Simulation summary

## Sc₃AgIn₂ (P3̄m1), (101̄0) slab, slab thickness = 8.5 Å
r2SCAN results
vacuum work function: 3.65 eV

## ordered As₂Te₀.₅S₂.₅ (Cm)
r2SCAN+D4 results
remark: doubtful
electron band mass: 0.32 m_e

## CrMnAl₂, (110) slab, with a thickness of about 10 Å
r2SCAN results
calculated band gap: 0.00 eV

## BaMgAu₂, (112̄0) slab, with a thickness of about 14 Å, orientation given in the ordered crystal's own axes
HSE06 results
D(E) averaged from about 0.2 eV below to about 0.2 eV above EF: 0.449 states/eV per atom

## CaCu₃Si₂Ge₂O₁₂ (C2/m)
r2SCAN results
mean atomic volume: 8.9 A^3/atom

## ordered Ga₀.₂Al₀.₈As₀.₈Sb₀.₂ (I4̄m2), (100) slab, slab thickness = 8.2 Å
r2SCAN+rVV10 results
remark: doubtful: it includes the strain energy of another functional's geometry
E_surf: 0.87 J m-2

## FeSi2 (P4/mmm), Sc substituting for Fe, 25% Sc
PBEsol results
D(E) averaged from about 0.4 eV below to about 0.4 eV above EF: 0.612 states/eV per atom
degree of spin polarisation around EF: 22.42 %
total spin moment ms of the cell: 3.562 μB
highest spin magnetic moment among all atomic sites: 1.021 μB

## TmPd₂Sn (Fm3̄m), Sb-on-Sn substitution, substitution level 1/8
PBEsol results
substitution energy E_sub: 0.04 eV